* double perovskite Ba<sub>2</sub>LuRuO<sub>6</sub>, initial structure: P-1: SOGGA (remark: not the ground state; doubtful: differences from other cells or methods may come from unequal k-meshes, smearings or other settings) magnetization M 0.29 μB/atom
* Hf<sub>3</sub>Nb<sub>2</sub>N<sub>5</sub> (C2/m, no. 12): PET-OMAD-S (machine-learned potential) Hill-averaged shear modulus G<sub>H</sub> 138.4 GPa, polycrystalline Young's modulus (Hill) 351.1 GPa, Poisson's ratio from the Hill-averaged bulk and shear moduli 0.269, polycrystalline longitudinal sound velocity 6.069 km s⁻¹, polycrystalline transverse sound velocity 3.414 km s⁻¹, Debye temperature Θ<sub>D</sub> from the average sound velocity 507.4 K
* La<sub>3</sub>BiSe<sub>2</sub> (P-3m1, no. 164), under 1 GPa pressure: PBEsol theoretical VBM–CBM gap 0.00 eV
* ordered Hg<sub>0.5</sub>Zn<sub>0.5</sub>Se (Cm, no. 8), [11-20] axis strained uniaxially by +1.5%: HSE12 theoretical minimum direct band gap 1.008 eV
* Ni4In (Imma): PBEsol (remark: without LO-TO splitting) highest phonon wavenumber at q = 0 (without LO–TO splitting) 309 cm^-1
* CaPdCl<sub>4</sub> (I4/mcm, no. 140): r2SCAN atomic volume 23.4 Å³ per atom
* Ta<sub>7</sub>Pd<sub>6</sub> (R-3m, no. 166), fixed Ta<sub>7</sub>Ni<sub>6</sub> cell: r2SCAN DOS within ~0.4 eV of E<sub>F</sub> 0.724 states/eV per atom, Hill-averaged shear modulus G<sub>H</sub> 153.7 GPa, polycrystalline Young's modulus (Hill) 410.7 GPa, stiffness matrix element C11 692.7 GPa, stiffness matrix element C12 299.1 GPa, stiffness matrix element C13 285.1 GPa
* ScNbO4 (I41/a): RPA@r²SCAN ΔH<sub>f</sub> -3.26 eV atom⁻¹
* Lu4AuCu2Ga (R-3m): r2SCAN theoretical VBM–CBM gap 0.00 eV
* Hf<sub>3</sub>TiBi<sub>2</sub>As<sub>2</sub> (P3m1, no. 156): PET-MAD-S 1.6 (machine-learned potential) atomic volume 21.7 Å³ per atom
* MnIrPt<sub>6</sub> (I4/mmm, no. 139), +2.4% equibiaxial strain in (001), other strain components zero: r²SCAN+rVV10 DOS within ~0.4 eV of E<sub>F</sub> 1.039 states/eV per atom, maximum spin magnetic moment on a single atom 4.337 Bohr magnetons
* C<sub>6</sub>Cl<sub>4</sub>S<sub>4</sub> (P2<sub>1</sub>/c, no. 14), [001] axis strained uniaxially by +1.2%: r²SCAN+D3(BJ) atomic volume 20.1 Å³ per atom